Relaxed structures from a DFT study of Ge on Si's site at the Si core of the basal 90° Shockley partial in SiC (P63mc)

They can include metastable forms and reference structures, such as a clean host or a free molecule. Learned potentials proposed many of the starting structures, and made any amorphous part.

The defect in the dipole's cell (C448GeSi447, charge +2), relaxed in r2SCAN:
896
Lattice="19.5527 -20.1928 -1.5565 17.7566 20.1928 1.5522 0 0 12.3107" pbc="T T T"
Si 8.975 -2.385 -0.186
C 8.89 -5.501 -0.064
C 17.576 -17.966 -0.007
Si 19.373 -17.34 -0.004
C 19.452 -15.449 -0.008
Si 15.941 -14.791 -0.005
Si 21.244 -14.823 -0.009
C 15.969 -12.905 -0.009
C 21.282 -12.921 -0.013
Si 14.207 -12.268 -0.009
Si 19.512 -12.287 -0.011
Si 24.853 -12.313 -0.02
C 14.204 -10.4 -0.012
C 19.52 -10.396 -0.012
C 24.865 -10.4 -0.015
Si 12.429 -9.785 -0.014
Si 17.743 -9.765 -0.011
Si 23.084 -9.758 -0.013
Si 28.433 -9.769 -0.017
C 12.412 -7.914 -0.02
C 17.721 -7.873 -0.012
C 23.078 -7.844 -0.012
C 28.443 -7.836 -0.011
Si 8.883 -7.348 -0.036
Si 14.172 -7.28 -0.013
Si 19.49 -7.242 -0.011
Si 24.86 -7.203 -0.011
Si 30.238 -7.222 -0.015
C 14.132 -5.405 -0.01
C 19.439 -5.351 -0.011
C 24.837 -5.282 -0.009
C 30.266 -5.302 -0.016
Si 10.645 -4.885 -0.02
Si 5.409 -4.81 -0.021
Si 15.875 -4.748 -0.009
Si 21.203 -4.709 -0.013
Si 32.089 -4.708 -0.006
Si 26.626 -4.622 0.022
C 10.654 -3.055 -0.01
C 5.49 -2.925 -0.018
C 15.776 -2.857 -0.002
C 21.092 -2.811 -0.018
C 32.171 -2.796 -0.006
Si 13.989 -2.253 0.001
Si 3.79 -2.238 0.012
Si 19.266 -2.199 -0.01
Si 30.389 -2.157 -0.005
Si 24.66 -2.128 -0.001
C 13.787 -0.366 0.025
C 19.062 -0.313 -0.008
C 30.669 -0.253 -0.001
C 36.005 -0.305 0.002
C 26.591 -2.662 0.068
C 4.053 -0.345 0.074
Si 5.933 0.244 0.124
Si 11.992 0.229 0.07
Ge 27.19 0.555 0.381
Si 9.406 0.204 1.202
C 8.072 -3.026 1.362
Si 25.058 0.543 1.411
C 8.967 2.095 1.413
C 20.229 -17.98 1.538
C 22.117 -15.466 1.531
C 16.805 -15.432 1.532
Si 23.92 -14.852 1.522
Si 18.586 -14.806 1.531
C 13.325 -12.88 1.53
C 18.622 -12.912 1.528
C 23.952 -12.94 1.521
Si 16.858 -12.278 1.529
Si 22.178 -12.296 1.525
C 11.549 -10.406 1.526
C 16.859 -10.397 1.527
C 22.191 -10.395 1.526
C 27.539 -10.412 1.521
Si 9.772 -9.8 1.522
Si 15.085 -9.773 1.527
Si 20.409 -9.762 1.527
Si 25.76 -9.76 1.523
C 9.765 -7.939 1.51
C 15.064 -7.892 1.525
C 20.393 -7.861 1.528
C 25.763 -7.833 1.527
Si 11.53 -7.321 1.525
Si 16.825 -7.255 1.527
Si 22.168 -7.228 1.527
Si 27.549 -7.197 1.531
C 6.256 -5.453 1.516
C 11.51 -5.462 1.528
C 16.775 -5.371 1.529
C 22.123 -5.33 1.527
C 27.559 -5.268 1.541
Si 8.03 -4.874 1.456
Si 13.243 -4.785 1.528
Si 18.528 -4.727 1.528
Si 23.895 -4.68 1.527
Si 29.39 -4.676 1.537
C 2.888 -2.87 1.543
C 13.169 -2.896 1.54
C 18.417 -2.833 1.53
C 23.789 -2.78 1.522
C 29.467 -2.776 1.545
Si 6.373 -2.357 1.526
Si 11.397 -2.31 1.525
Si 16.611 -2.217 1.538
Si 21.944 -2.178 1.523
Si 33.127 -2.188 1.541
C 21.714 -0.292 1.514
C 33.372 -0.29 1.53
Si 19.899 0.33 1.53
Si 35.177 0.336 1.54
C 14.384 2.177 1.548
C 19.728 2.221 1.535
C 24.915 2.387 1.544
Si 5.182 2.796 1.545
Si 10.753 2.756 1.514
Si 16.153 2.821 1.542
Si 21.466 2.87 1.533
C 5.247 4.697 1.536
C 10.688 4.659 1.53
C 16.068 4.712 1.539
C 21.397 4.751 1.538
C 31.92 4.78 1.549
Si 7.056 5.305 1.508
Si 12.469 5.313 1.538
Si 17.836 5.356 1.539
Si 23.141 5.413 1.545
C 7.076 7.228 1.526
C 12.444 7.224 1.539
C 17.798 7.251 1.54
C 23.118 7.287 1.543
C 28.425 7.329 1.543
Si 10.654 7.849 1.537
Si 16.012 7.868 1.541
Si 21.339 7.892 1.541
Si 26.649 7.927 1.546
C 10.658 9.769 1.541
C 16.007 9.764 1.543
C 21.328 9.768 1.54
C 26.643 9.782 1.536
Si 14.23 10.397 1.543
Si 19.557 10.398 1.542
Si 24.866 10.39 1.538
C 14.252 12.307 1.547
C 19.572 12.288 1.544
C 24.866 12.255 1.534
Si 16.042 12.926 1.547
Si 21.347 12.901 1.542
C 21.389 14.782 1.543
Si 27.678 -2.113 1.612
C 11.156 -0.421 1.591
C 1.341 -0.317 1.556
C 16.397 -0.331 1.555
Si 3.153 0.303 1.571
Si 14.571 0.285 1.581
Si 29.949 0.394 1.584
C 3.351 2.194 1.554
C 30.085 2.285 1.568
Si 31.862 2.901 1.56
Si 26.654 3.025 1.603
C 26.66 4.866 1.573
Si 28.423 5.473 1.553
C 16.096 14.823 1.551
Si 17.894 15.448 1.551
C 18.003 17.346 1.558
Si 16.258 17.99 1.558
C 6.744 -0.521 1.759
C 28.207 -0.273 1.788
C 8.277 -0.526 2.472
Si 8.809 -2.356 2.905
Si 8.883 -7.335 3.044
C 8.879 -5.477 3.019
Si 10.619 -4.829 3.048
Si 24.686 -2.128 3.036
C 24.411 -0.241 2.99
Si 22.548 0.364 3.041
Si 7.942 2.718 2.972
C 7.953 4.641 3.026
C 17.573 -17.965 3.074
Si 19.369 -17.339 3.075
C 19.45 -15.448 3.071
Si 15.951 -14.777 3.07
Si 21.242 -14.822 3.068
C 15.975 -12.897 3.069
C 21.281 -12.921 3.065
Si 14.209 -12.272 3.069
Si 19.511 -12.287 3.067
Si 24.854 -12.315 3.058
C 14.206 -10.403 3.067
C 19.52 -10.396 3.067
C 24.866 -10.401 3.062
Si 12.432 -9.79 3.064
Si 17.742 -9.765 3.067
Si 23.084 -9.759 3.065
Si 28.433 -9.768 3.063
C 12.419 -7.924 3.059
C 17.721 -7.874 3.067
C 23.077 -7.846 3.066
C 28.443 -7.834 3.071
Si 14.174 -7.281 3.062
Si 19.49 -7.242 3.067
Si 24.858 -7.206 3.065
Si 30.237 -7.218 3.077
C 14.135 -5.406 3.063
C 19.438 -5.352 3.067
C 24.834 -5.291 3.064
C 30.266 -5.297 3.088
Si 5.41 -4.816 3.065
Si 15.875 -4.746 3.068
Si 21.201 -4.71 3.065
Si 32.092 -4.708 3.079
Si 26.622 -4.633 3.071
C 5.495 -2.938 3.074
C 10.576 -2.935 3.055
C 15.773 -2.853 3.075
C 21.088 -2.814 3.062
C 32.187 -2.808 3.088
C 26.576 -2.695 3.069
Si 3.785 -2.247 3.083
Si 13.981 -2.247 3.083
Si 19.266 -2.2 3.068
Si 30.422 -2.123 3.084
C 13.702 -0.366 3.138
C 3.969 -0.349 3.114
C 19.058 -0.315 3.065
C 30.837 -0.253 3.055
C 36.003 -0.304 3.089
Si 5.765 0.241 3.148
Si 0.508 0.321 3.101
Si 17.25 0.312 3.081
Si 32.578 0.361 3.079
C 6.066 2.131 3.069
C 11.663 2.119 3.085
C 17.073 2.204 3.078
C 22.354 2.249 3.073
C 32.712 2.254 3.087
C 27.526 2.379 3.137
Si 2.488 2.831 3.096
Si 13.453 2.781 3.088
Si 18.823 2.845 3.073
Si 24.062 2.939 3.093
Si 34.49 2.874 3.085
Si 29.277 3.008 3.1
C 13.377 4.68 3.079
C 18.741 4.73 3.076
C 24.028 4.806 3.093
C 29.298 4.854 3.084
Si 9.758 5.276 3.064
Si 15.156 5.334 3.08
Si 20.496 5.378 3.077
Si 31.071 5.444 3.087
Si 25.774 5.464 3.103
C 9.757 7.206 3.074
C 15.122 7.237 3.08
C 20.463 7.264 3.078
C 25.767 7.322 3.088
Si 7.977 7.858 3.068
Si 13.333 7.856 3.08
Si 18.681 7.88 3.079
Si 23.989 7.914 3.082
Si 29.311 7.928 3.083
C 13.333 9.764 3.082
C 18.672 9.766 3.081
C 23.982 9.776 3.077
Si 11.554 10.411 3.081
Si 16.898 10.398 3.082
Si 22.209 10.396 3.079
C 11.57 12.337 3.086
C 16.919 12.297 3.085
C 22.216 12.274 3.08
Si 13.369 12.942 3.086
Si 18.7 12.918 3.084
Si 23.99 12.873 3.073
C 13.415 14.845 3.09
C 18.753 14.808 3.088
Si 20.54 15.428 3.085
Si 15.227 15.46 3.091
C 15.332 17.361 3.096
Si 18.913 17.978 3.098
Si 11.821 0.22 3.186
Si 27.88 0.572 3.457
Si 8.34 0.214 4.293
C 8.058 -3.005 4.496
Si 29.976 0.542 4.495
C 8.796 2.081 4.503
C 20.224 -17.979 4.614
Si 22.037 -17.359 4.615
C 22.116 -15.465 4.606
C 16.801 -15.435 4.61
Si 23.919 -14.851 4.598
Si 18.584 -14.808 4.61
C 13.321 -12.888 4.608
C 18.621 -12.913 4.607
C 23.952 -12.939 4.597
Si 16.857 -12.278 4.608
Si 22.178 -12.297 4.603
C 11.549 -10.408 4.603
C 16.859 -10.397 4.607
C 22.19 -10.395 4.604
C 27.538 -10.413 4.598
Si 9.773 -9.801 4.597
Si 15.085 -9.772 4.605
Si 20.409 -9.762 4.605
Si 25.76 -9.76 4.601
C 9.766 -7.941 4.583
C 15.063 -7.89 4.604
C 20.394 -7.86 4.605
C 25.761 -7.833 4.605
Si 11.529 -7.318 4.588
Si 16.825 -7.255 4.605
Si 22.17 -7.226 4.604
Si 27.545 -7.19 4.609
C 6.257 -5.46 4.597
C 11.509 -5.456 4.581
C 16.774 -5.371 4.607
C 22.128 -5.325 4.604
C 27.536 -5.25 4.62
Si 8.021 -4.865 4.556
Si 13.249 -4.796 4.602
Si 18.527 -4.727 4.606
Si 23.903 -4.674 4.601
Si 29.34 -4.619 4.61
C 2.889 -2.864 4.624
C 13.184 -2.917 4.611
C 18.416 -2.833 4.608
C 23.815 -2.765 4.592
C 29.338 -2.633 4.611
Si 11.416 -2.363 4.625
Si 6.377 -2.297 4.609
Si 16.613 -2.217 4.613
Si 21.951 -2.175 4.596
Si 33.135 -2.182 4.618
C 16.411 -0.331 4.619
C 21.705 -0.293 4.575
C 33.368 -0.286 4.628
Si 14.597 0.287 4.638
Si 19.893 0.33 4.597
Si 35.165 0.337 4.63
Si 25.107 0.394 4.582
C 3.364 2.188 4.638
C 14.4 2.18 4.621
C 19.72 2.22 4.611
C 24.954 2.29 4.621
C 30.142 2.392 4.626
Si 10.683 2.683 4.598
Si 5.202 2.781 4.63
Si 16.161 2.824 4.617
Si 21.455 2.87 4.609
Si 31.895 2.943 4.624
C 10.655 4.618 4.609
C 5.254 4.687 4.616
C 16.073 4.713 4.617
C 21.391 4.753 4.615
C 26.658 4.843 4.64
C 31.939 4.809 4.623
Si 7.063 5.292 4.588
Si 12.452 5.293 4.615
Si 17.838 5.357 4.616
Si 23.132 5.426 4.619
Si 28.422 5.459 4.629
C 7.079 7.22 4.604
C 12.436 7.214 4.617
C 17.8 7.251 4.618
C 23.113 7.296 4.619
C 28.424 7.321 4.623
Si 10.652 7.849 4.614
Si 16.013 7.869 4.618
Si 21.335 7.896 4.618
Si 26.649 7.928 4.623
C 10.658 9.769 4.618
C 16.008 9.764 4.62
C 21.326 9.77 4.618
C 26.643 9.781 4.614
Si 14.23 10.399 4.621
Si 19.555 10.399 4.62
Si 24.867 10.392 4.615
C 14.252 12.308 4.625
C 19.57 12.288 4.623
C 24.867 12.259 4.611
Si 16.042 12.926 4.625
Si 21.346 12.901 4.62
C 16.097 14.823 4.629
C 21.388 14.781 4.622
Si 17.895 15.449 4.629
C 18.004 17.348 4.637
Si 16.258 17.99 4.638
Si 27.383 -2.078 4.66
C 6.593 -0.402 4.689
C 1.353 -0.317 4.651
Si 3.179 0.298 4.673
Si 26.657 2.99 4.653
C 11.026 -0.534 4.835
C 26.874 -0.239 4.777
C 9.484 -0.554 5.512
Si 8.975 -2.385 5.97
C 19.449 -15.45 6.149
Si 15.938 -14.792 6.146
Si 21.243 -14.824 6.146
C 15.967 -12.906 6.146
C 21.281 -12.922 6.143
Si 14.205 -12.273 6.145
Si 19.512 -12.288 6.145
Si 24.852 -12.313 6.135
C 14.203 -10.403 6.144
C 19.52 -10.396 6.144
C 24.865 -10.4 6.14
Si 12.429 -9.786 6.141
Si 17.743 -9.765 6.145
Si 23.083 -9.759 6.142
Si 28.433 -9.769 6.138
C 12.412 -7.915 6.136
C 17.721 -7.873 6.144
C 23.076 -7.846 6.144
C 28.443 -7.837 6.144
Si 8.883 -7.348 6.119
Si 14.172 -7.28 6.142
Si 19.49 -7.242 6.144
Si 24.857 -7.207 6.144
Si 30.236 -7.217 6.138
C 8.89 -5.501 6.092
C 14.132 -5.405 6.145
C 19.439 -5.351 6.145
C 24.83 -5.289 6.147
C 30.261 -5.293 6.135
Si 10.645 -4.885 6.135
Si 5.409 -4.81 6.134
Si 15.876 -4.748 6.147
Si 21.202 -4.708 6.142
Si 32.083 -4.7 6.146
C 10.654 -3.055 6.145
C 5.49 -2.925 6.138
C 21.091 -2.81 6.139
C 32.161 -2.789 6.145
Si 19.266 -2.198 6.145
Si 30.38 -2.121 6.131
C 19.062 -0.313 6.148
C 24.248 -0.258 6.099
C 30.651 -0.223 6.099
Si 22.489 0.357 6.125
Si 32.499 0.372 6.133
C 11.69 2.12 6.141
C 22.343 2.249 6.144
Si 7.953 2.722 6.091
Si 24.05 2.948 6.137
C 7.957 4.644 6.125
C 24.024 4.811 6.15
Si 9.759 5.28 6.144
Si 7.977 7.858 6.146
C 17.567 -17.966 6.152
Si 19.369 -17.341 6.153
Si 26.617 -4.637 6.176
C 15.777 -2.857 6.153
C 26.563 -2.694 6.229
Si 13.99 -2.253 6.156
Si 3.79 -2.237 6.168
Si 24.644 -2.124 6.16
C 13.788 -0.366 6.18
C 4.053 -0.345 6.23
C 35.995 -0.304 6.169
Si 11.992 0.229 6.225
Si 0.496 0.323 6.179
Si 17.242 0.312 6.162
C 6.098 2.14 6.185
C 17.069 2.203 6.159
C 32.696 2.255 6.162
C 27.507 2.365 6.204
Si 13.465 2.793 6.151
Si 18.822 2.843 6.154
Si 34.483 2.871 6.163
Si 29.266 2.961 6.164
C 13.382 4.687 6.154
C 18.741 4.729 6.155
C 29.29 4.823 6.168
Si 15.159 5.337 6.154
Si 20.496 5.377 6.155
Si 31.063 5.432 6.16
Si 25.772 5.462 6.166
C 9.758 7.208 6.151
C 15.124 7.239 6.156
C 20.463 7.264 6.157
C 25.767 7.32 6.162
Si 13.334 7.855 6.155
Si 18.681 7.88 6.157
Si 23.989 7.914 6.158
Si 29.31 7.927 6.159
C 13.334 9.762 6.158
C 18.672 9.766 6.159
C 23.982 9.775 6.155
Si 11.556 10.407 6.158
Si 16.898 10.398 6.16
Si 22.209 10.395 6.157
C 11.576 12.327 6.163
C 16.918 12.297 6.164
C 22.217 12.273 6.157
Si 13.371 12.94 6.165
Si 18.7 12.919 6.163
Si 23.991 12.87 6.152
C 13.419 14.843 6.171
C 18.753 14.81 6.167
Si 20.54 15.431 6.165
Si 15.228 15.46 6.169
C 15.336 17.361 6.176
Si 18.913 17.979 6.18
Si 5.933 0.244 6.28
Si 27.167 0.553 6.456
Si 9.407 0.204 7.357
C 8.072 -3.026 7.517
Si 8.03 -4.874 7.612
Si 25.062 0.557 7.559
C 8.968 2.095 7.568
C 20.226 -17.981 7.694
C 22.116 -15.467 7.686
C 16.797 -15.435 7.687
Si 23.919 -14.852 7.678
Si 18.583 -14.807 7.686
C 13.32 -12.89 7.685
C 18.619 -12.914 7.684
C 23.952 -12.94 7.676
Si 16.855 -12.281 7.683
Si 22.178 -12.297 7.681
C 11.549 -10.408 7.681
C 16.858 -10.4 7.683
C 22.19 -10.396 7.681
C 27.539 -10.412 7.676
Si 9.772 -9.801 7.677
Si 15.084 -9.774 7.682
Si 20.409 -9.763 7.683
Si 25.76 -9.761 7.679
C 9.765 -7.94 7.665
C 15.064 -7.893 7.68
C 20.392 -7.862 7.683
C 25.762 -7.836 7.682
Si 11.53 -7.321 7.68
Si 16.825 -7.256 7.683
Si 22.167 -7.229 7.682
Si 27.549 -7.202 7.686
C 6.257 -5.454 7.671
C 11.51 -5.462 7.683
C 16.774 -5.371 7.685
C 22.121 -5.331 7.683
C 27.558 -5.275 7.695
Si 13.243 -4.785 7.683
Si 18.528 -4.727 7.684
Si 23.892 -4.682 7.684
Si 29.384 -4.675 7.687
C 2.887 -2.87 7.699
C 13.169 -2.895 7.695
C 18.416 -2.833 7.685
C 23.782 -2.781 7.685
C 29.45 -2.767 7.691
Si 6.373 -2.357 7.682
Si 11.397 -2.31 7.68
Si 16.611 -2.216 7.693
Si 21.938 -2.177 7.683
Si 33.108 -2.186 7.691
Si 27.654 -2.135 7.727
C 11.157 -0.421 7.746
C 1.341 -0.317 7.713
C 16.396 -0.331 7.71
C 21.701 -0.292 7.68
C 33.312 -0.284 7.69
Si 3.153 0.303 7.727
Si 14.571 0.285 7.736
Si 19.892 0.33 7.691
Si 35.15 0.339 7.7
Si 29.919 0.408 7.665
C 3.35 2.194 7.71
C 14.384 2.177 7.703
C 19.726 2.221 7.693
C 30.078 2.284 7.706
C 24.901 2.402 7.691
Si 5.182 2.796 7.701
Si 10.753 2.756 7.67
Si 16.153 2.822 7.698
Si 21.462 2.872 7.688
Si 31.858 2.902 7.696
Si 26.636 3.034 7.703
C 5.247 4.697 7.691
C 10.688 4.659 7.685
C 16.068 4.712 7.695
C 21.395 4.753 7.695
C 31.915 4.778 7.701
C 26.658 4.866 7.715
Si 7.056 5.305 7.663
Si 12.469 5.313 7.693
Si 17.836 5.356 7.694
Si 23.139 5.415 7.698
Si 28.423 5.466 7.7
C 7.076 7.228 7.681
C 12.444 7.224 7.695
C 17.798 7.251 7.696
C 23.117 7.288 7.698
C 28.426 7.323 7.7
Si 10.654 7.848 7.692
Si 16.012 7.869 7.696
Si 21.338 7.893 7.696
Si 26.649 7.926 7.7
C 10.658 9.768 7.696
C 16.007 9.764 7.699
C 21.328 9.768 7.696
C 26.644 9.781 7.691
Si 14.23 10.398 7.699
Si 19.556 10.398 7.698
Si 24.866 10.39 7.693
C 14.252 12.307 7.704
C 19.572 12.288 7.7
C 24.866 12.254 7.689
Si 16.041 12.926 7.704
Si 21.347 12.901 7.697
C 16.095 14.823 7.708
C 21.389 14.782 7.699
Si 17.893 15.449 7.707
C 18.001 17.347 7.716
Si 16.255 17.991 7.715
C 28.169 -0.258 7.785
C 6.745 -0.522 7.914
C 8.277 -0.526 8.627
Si 8.809 -2.356 9.06
Si 7.942 2.718 9.127
C 17.566 -17.966 9.228
Si 19.368 -17.34 9.229
C 19.447 -15.449 9.225
Si 15.946 -14.785 9.227
Si 21.241 -14.822 9.223
C 15.97 -12.903 9.224
C 21.28 -12.921 9.22
Si 14.206 -12.274 9.224
Si 19.51 -12.287 9.223
Si 24.854 -12.315 9.213
C 14.205 -10.405 9.221
C 19.519 -10.396 9.222
C 24.866 -10.401 9.218
Si 12.432 -9.79 9.219
Si 17.742 -9.766 9.222
Si 23.084 -9.76 9.22
Si 28.433 -9.769 9.218
C 12.419 -7.925 9.214
C 17.721 -7.875 9.222
C 23.077 -7.846 9.221
C 28.442 -7.836 9.227
Si 8.883 -7.335 9.199
Si 14.174 -7.281 9.217
Si 19.489 -7.243 9.222
Si 24.859 -7.208 9.22
Si 30.236 -7.221 9.229
C 8.879 -5.477 9.174
C 14.135 -5.406 9.218
C 19.437 -5.352 9.223
C 24.835 -5.291 9.22
C 30.263 -5.298 9.239
Si 5.41 -4.816 9.22
Si 10.619 -4.829 9.204
Si 15.875 -4.746 9.224
Si 21.2 -4.711 9.221
Si 32.086 -4.707 9.232
Si 26.624 -4.64 9.222
C 5.496 -2.939 9.229
C 10.576 -2.935 9.21
C 15.773 -2.853 9.23
C 21.085 -2.816 9.22
C 32.166 -2.795 9.241
C 26.585 -2.694 9.218
Si 3.786 -2.247 9.238
Si 13.98 -2.247 9.239
Si 19.263 -2.2 9.225
Si 30.387 -2.156 9.245
Si 24.687 -2.133 9.193
C 19.053 -0.315 9.224
C 35.992 -0.304 9.24
C 24.423 -0.236 9.156
C 30.675 -0.248 9.24
Si 17.247 0.312 9.238
Si 22.543 0.368 9.2
Si 32.546 0.38 9.24
C 6.067 2.131 9.224
C 11.663 2.119 9.24
C 17.072 2.204 9.234
C 22.356 2.251 9.23
C 32.687 2.257 9.244
Si 13.453 2.781 9.243
Si 18.823 2.846 9.23
Si 24.06 2.948 9.242
Si 34.484 2.875 9.24
Si 29.269 2.98 9.225
C 7.953 4.641 9.181
C 13.377 4.68 9.234
C 18.741 4.731 9.232
C 24.029 4.81 9.249
C 29.288 4.826 9.241
Si 9.758 5.276 9.219
Si 15.156 5.334 9.235
Si 20.496 5.378 9.233
Si 31.063 5.433 9.237
C 9.757 7.205 9.229
C 15.122 7.238 9.235
C 20.463 7.265 9.235
C 25.768 7.32 9.241
Si 7.978 7.858 9.224
Si 13.333 7.856 9.236
Si 18.681 7.88 9.234
Si 23.989 7.914 9.237
Si 29.309 7.926 9.238
C 13.332 9.764 9.238
C 18.672 9.766 9.236
C 23.983 9.775 9.233
Si 11.554 10.411 9.236
Si 16.898 10.398 9.237
Si 22.209 10.395 9.234
C 11.569 12.338 9.239
C 16.919 12.297 9.241
C 22.217 12.273 9.235
Si 13.368 12.944 9.241
Si 18.7 12.918 9.24
Si 23.99 12.872 9.228
C 18.753 14.809 9.244
C 13.41 14.851 9.244
Si 20.54 15.428 9.241
Si 15.222 15.463 9.246
C 13.702 -0.366 9.293
C 3.971 -0.35 9.268
Si 5.767 0.24 9.303
Si 11.821 0.22 9.341
Si 0.505 0.321 9.255
Si 27.549 0.583 9.28
C 27.495 2.381 9.259
Si 2.487 2.831 9.251
Si 25.774 5.464 9.253
C 15.319 17.368 9.251
Si 18.912 17.979 9.254
Si 8.34 0.214 10.449
C 9.766 -7.942 10.738
Si 11.529 -7.318 10.744
C 11.508 -5.456 10.736
Si 8.021 -4.865 10.711
C 8.058 -3.005 10.651
C 23.819 -2.766 10.747
C 21.705 -0.294 10.73
Si 25.121 0.421 10.732
C 8.796 2.081 10.658
Si 7.063 5.292 10.743
C 20.226 -17.979 10.767
Si 22.038 -17.359 10.769
C 22.116 -15.465 10.76
C 16.799 -15.435 10.766
Si 23.919 -14.851 10.753
Si 18.584 -14.807 10.765
C 13.322 -12.886 10.765
C 18.62 -12.914 10.762
C 23.952 -12.939 10.752
Si 16.856 -12.28 10.764
Si 22.178 -12.296 10.758
C 11.549 -10.407 10.757
C 16.858 -10.399 10.761
C 22.191 -10.395 10.759
C 27.538 -10.413 10.754
Si 9.773 -9.802 10.752
Si 15.084 -9.772 10.76
Si 20.409 -9.762 10.76
Si 25.76 -9.76 10.757
C 15.063 -7.891 10.758
C 20.394 -7.86 10.761
C 25.761 -7.833 10.76
Si 16.824 -7.255 10.76
Si 22.171 -7.226 10.76
Si 27.544 -7.192 10.766
C 6.257 -5.46 10.752
C 16.774 -5.371 10.762
C 22.129 -5.325 10.76
C 27.538 -5.25 10.775
Si 13.249 -4.796 10.757
Si 18.527 -4.727 10.762
Si 23.905 -4.675 10.757
Si 29.345 -4.639 10.77
C 2.89 -2.865 10.778
C 13.183 -2.917 10.767
C 18.415 -2.834 10.764
C 29.351 -2.664 10.775
Si 11.416 -2.363 10.78
Si 6.377 -2.298 10.765
Si 16.612 -2.217 10.769
Si 21.951 -2.177 10.752
Si 33.127 -2.188 10.774
Si 27.437 -2.102 10.797
C 6.594 -0.402 10.845
C 1.356 -0.318 10.801
C 16.409 -0.331 10.776
C 33.344 -0.286 10.776
C 27.066 -0.226 10.818
Si 3.181 0.298 10.825
Si 14.596 0.287 10.793
Si 19.891 0.33 10.753
Si 35.164 0.338 10.78
Si 30.153 0.541 10.784
C 3.365 2.188 10.793
C 14.399 2.18 10.776
C 19.723 2.221 10.767
C 24.963 2.296 10.775
C 30.085 2.347 10.79
Si 10.683 2.683 10.753
Si 5.202 2.781 10.784
Si 16.16 2.825 10.773
Si 21.459 2.872 10.766
Si 31.889 2.936 10.786
Si 26.66 3.003 10.824
C 10.655 4.618 10.764
C 5.254 4.686 10.771
C 16.072 4.713 10.772
C 21.394 4.753 10.771
C 26.661 4.846 10.79
C 31.921 4.796 10.781
Si 12.452 5.293 10.77
Si 17.838 5.358 10.772
Si 23.135 5.426 10.777
Si 28.424 5.456 10.788
C 7.079 7.22 10.759
C 12.435 7.213 10.772
C 17.799 7.252 10.773
C 23.114 7.295 10.776
C 28.426 7.317 10.777
Si 10.652 7.849 10.769
Si 16.013 7.869 10.773
Si 21.336 7.896 10.774
Si 26.65 7.924 10.778
C 10.658 9.769 10.773
C 16.007 9.764 10.775
C 21.327 9.77 10.773
C 26.644 9.779 10.769
Si 14.23 10.4 10.776
Si 19.556 10.398 10.775
Si 24.867 10.391 10.77
C 14.252 12.309 10.778
C 19.571 12.288 10.778
C 24.867 12.258 10.766
Si 16.042 12.927 10.779
Si 21.346 12.9 10.775
C 16.095 14.825 10.783
C 21.388 14.78 10.778
Si 17.893 15.45 10.783
C 18 17.35 10.791
Si 16.252 17.991 10.79
C 11.026 -0.534 10.99
C 9.484 -0.554 11.667
C 24.285 -0.259 12.238
Si 7.953 2.722 12.246
Si 0.501 0.323 12.328
Si 17.242 0.311 12.318
Si 22.503 0.356 12.267
Si 32.551 0.372 12.321
C 6.098 2.14 12.34
C 11.69 2.12 12.296
C 17.07 2.203 12.314
C 22.353 2.247 12.298
C 32.69 2.254 12.321
Si 13.465 2.793 12.307
Si 18.823 2.843 12.309
Si 24.061 2.946 12.306
Si 34.487 2.873 12.322
C 7.957 4.644 12.281
C 13.382 4.687 12.309
C 18.741 4.729 12.311
C 24.029 4.808 12.308
C 29.297 4.83 12.328
Si 9.759 5.28 12.299
Si 15.159 5.337 12.309
Si 20.497 5.377 12.311
Si 31.064 5.436 12.326
Si 25.778 5.457 12.331
C 9.758 7.208 12.306
C 15.124 7.239 12.311
C 20.463 7.264 12.312
C 25.769 7.316 12.318
Si 7.977 7.858 12.301
Si 13.334 7.855 12.31
Si 18.681 7.88 12.313
Si 23.991 7.912 12.314
Si 29.311 7.928 12.315
C 13.334 9.762 12.313
C 18.672 9.766 12.314
C 23.983 9.774 12.31
Si 11.556 10.406 12.313
Si 16.898 10.398 12.315
Si 22.209 10.395 12.312
C 11.575 12.326 12.318
C 16.918 12.298 12.318
C 22.217 12.272 12.313
Si 13.371 12.94 12.319
Si 18.7 12.918 12.317
Si 23.991 12.87 12.307
C 13.418 14.846 12.323
C 18.753 14.81 12.321
Si 20.54 15.431 12.319
Si 15.228 15.46 12.324
C 15.33 17.364 12.329
Si 18.914 17.979 12.333
C 27.512 2.435 12.375
Si 29.261 2.974 12.363
